amorphous Al₂O₃ with 7.2 OH per 100 Å² of surface, reaction O-H* + MoO2Cl2 → O-MoO2Cl* + HCl at a full inhibitor layer of tris(dimethylamino)(methyl)silane (bound by SiMe(NMe2)3 + H* → SiC5H15N2* + C2H7N; 1.8 per nm²), at a gas pressure of 10 Pa, in a 1.11 nm² simulation cell; transition-state theory on HSE06-D3(BJ)//r2SCAN+rVV10 (remark: not checked against measurements; one patch of a glass that a learned potential made; other bonds change too; the slab has a lower form; with estimated vibrations); log10 of the net rate per site in s⁻¹, ignoring competing reactions (250 °C) 0.2; log10 of the net rate per site in s⁻¹, ignoring competing reactions (400 °C) -0.1; log10 of the net rate per site in s⁻¹, ignoring competing reactions (550 °C) -0.2
clean copper (111) surface, MoCl5 adsorbed on a full inhibitor layer of butanethiol (bound by BuSH → C4H9S* + ½ H2; 6.1 per nm²), less one molecule per cell,, 1.48 nm² periodic slab model; transition-state theory on rev-vdW-DF2//r2SCAN+rVV10 (remark: not checked against measurements; each molecule is taken to wait as the bound ion; it binds more strongly between the inhibitors; the adsorbed precursor is ionized, so this holds only at about one per cell; with estimated vibrations); Arrhenius activation energy of molecular desorption (400 °C) 1.23 eV; log10 of the rate constant of molecular desorption in s⁻¹ (250 °C) 4.9; log10 of the rate constant of molecular desorption in s⁻¹ (400 °C) 7.6; log10 of the rate constant of molecular desorption in s⁻¹ (550 °C) 9.3
N-doped tetragonal (P42/nmc) Hf₀.₅Zr₀.₅O₂ with N on 9.38% of anion sites and charge-compensating O vacancies on 4.69% of O sites, fully relaxed, single Hf₁₆Zr₁₆O₅₅N₆ SQS; r2SCAN+rVV10 (remark: this method missed its lab check; a more distorted form of the stress-free polar phase is lower); energy relative to the polar Pca21 phase -51.6 meV per formula unit
amorphous InGaZnO₄ generated with a cooling rate of 270 K/ps, Zn atom (bonded to 5 O; 3.85 Å from the defect) at an O vacancy (charge 0; the missing O was bonded to 2 In and 1 Zn; nearest metals Zn at 1.7 Å, In at 1.8 Å, In at 2.3 Å, Ga at 3.2 Å and Ga at 3.2 Å); r2SCAN (remark: such values missed their lab check; a learned potential made the glass); quadrupole coupling C_Q of ⁶⁷Zn 34.4 MHz; field-gradient asymmetry η 0.28
monoclinic (P21/c) ZrO2, clamped to the polar phase's (001) plane at -2% biaxial strain, in its own lowest orientation; r2SCAN+rVV10; density 6.017 g/cm³; effective polar phonon frequency 369 cm-1
CH₃CH(CH₃)CH₃* dissociation to CH₃C(CH₃)CH₃* + H* at the (101̄5) surface of ruthenium; harmonic transition-state theory on r2SCAN+rVV10//rev-vdW-DF2 (remark: the same calculation in rev-vdW-DF2 missed its lab check on barriers); log10 of the forward rate constant in s⁻¹ (200 °C) 9.3; log10 of the forward rate constant in s⁻¹ (300 °C) 9.9; log10 of the forward rate constant in s⁻¹ (400 °C) 10.3; log10 of the backward rate constant in s⁻¹ (300 °C, per site at unit coverages) 6.0; log10 of the reaction probability per collision from the gas (300 °C) 0.0
gaseous B(NH2)2, name: diamidoboron; binary-encounter-Bethe (BEB) theory on Hartree-Fock orbitals with an ωB97M-V threshold (remark: not checked against measurements); electron-impact ionization rate coefficient (Maxwellian electrons, kT = 2 eV) 4.2e-16 m³/s; electron-impact ionization rate coefficient (Maxwellian electrons, kT = 3 eV) 2.4e-15 m³/s; electron-impact ionization rate coefficient (Maxwellian electrons, kT = 5 eV) 1.2e-14 m³/s; electron-impact ionization rate coefficient (Maxwellian electrons, kT = 10 eV) 5.3e-14 m³/s
surface-adsorbed cyclo-CH₂CH₂CH₂CH₂CH₂CH on Si-terminated, (101̄1)-oriented hexagonal MoSi₂; optB88-vdW//rev-vdW-DF2 (remark: the same calculation in rev-vdW-DF2 missed its lab check); formation energy (against CH4(g) and H2(g)) 3.46 eV
zinc–palladium neutral-atom pair in isolation, pair energy minus the sum of the isolated-atom energies, lowest state found; scalar-relativistic r2SCAN (remark: not checked against measurements); interaction energy (0.3 Å apart) 8662.9 eV; interaction energy (0.35 Å apart) 5810.4 eV; interaction energy (0.4 Å apart) 4033.0 eV; interaction energy (0.45 Å apart) 2906.2 eV; interaction energy (0.5 Å apart) 2103.1 eV; interaction energy (0.6 Å apart) 1096.7 eV
AlN (wurtzite), Sr content 4.17% and Ti content 4.17% of cation sites, stress-free, Al₄₄Sr₂Ti₂N₄₈ SQS supercell, one configuration, monodomain; HSE06 (remark: the same calculation in r2SCAN+rVV10 missed its lab check); piezoelectric constant d33 6.7 pm/V; piezoelectric constant d31 -2.6 pm/V; piezoelectric constant d15 -3.1 pm/V; piezoelectric constant d33,f of a clamped film (along c) 4.93 pm/V
bimolecular gas-phase insertion step SiCl₂ + MoO₂Cl₂ → MoO₂(SiCl₃)Cl; ωB97M-V//ωB97X-D3(BJ) (remark: this method missed its lab check on transition metals' reaction enthalpies; a species has a lower, rearranged form); reaction enthalpy at 298 K -112.2 kJ/mol; Gibbs energy of reaction at 100 °C and 1 bar -50.2 kJ/mol; Gibbs energy of reaction at 200 °C and 1 bar -32.3 kJ/mol; Gibbs energy of reaction at 300 °C and 1 bar -14.4 kJ/mol; Gibbs energy of reaction at 400 °C and 1 bar 3.6 kJ/mol
atomic O adsorbed on fluorinated rutile TiO2(110), with 5.2 terminal F and 5.2 bridging F per nm², 0.87/nm² coverage; r2SCAN+rVV10 (remark: not checked against measurements; depends on the slab's thickness; the surface is metastable, as it has a lower form); adsorption energy (negative if bound) -1.35 eV; adsorption energy (against half a free O2 molecule) 1.48 eV